DFT results

Crystal & Space group & Theory & Electronic density of states near the Fermi level (within about 0.2 eV) [states/eV per atom] & Average vF [10⁵ m/s] & Polarization-averaged intraband plasma energy [eV] & Intraband plasma frequency ωp (E ∥ ab) [eV] & c-axis unscreened plasma energy [eV] & Direction-averaged resistivity scaling figure of merit (ρ0λ) [10⁻¹⁶ Ω m²] \\
\hline
tetragonal MgZrNi2 & P4/mmm, #123 & DFT-r2SCAN & 0.631 & 4.971 & 5.464 & 5.373 & 5.641 & 8.863 \\